DFT results

Ta5Nb(100) surface [P2/m], 8.5 Å thick
functional: PBEsol
vacuum work function: 3.90 eV

Li3Al2(10-11) surface [R-3m], 11.1 Å thick
functional: rev-vdW-DF2
vacuum work function: 3.42 eV

CaInAl2As(11-20) surface [P3m1], 6.6 Å thick
functional: PBE
vacuum work function: 3.74 eV

WMoN2(11-20) surface [P63/mmc], 5.6 Å thick
functional: PBE
vacuum work function: 3.93 eV

La2Ni2Ga3Al(100) surface [Cmmm], 10.6 Å thick
functional: r2SCAN
vacuum work function: 3.90 eV

IrPtAl3(11-20) surface [P3m1], 4.2 Å thick
functional: WC
vacuum work function: 4.76 eV

RuCo6(100) surface [C2/m], 3.9 Å thick
functional: RPBE
vacuum work function: 3.86 eV

HfSn [P213], (001) surface, 5.6 Å film
functional: PBE
vacuum work function: 4.00 eV